At the r²SCAN level, Sr2Nb2O5 (No. 123) shows a ρ_calc of 5.70 g/cm3, a formation energy ΔEcp relative to the most competing phases of 161 meV/atom, a cohesive energy per atom of 6.16 eV/atom and a DOS at the Fermi level of 0.25 per eV per atom.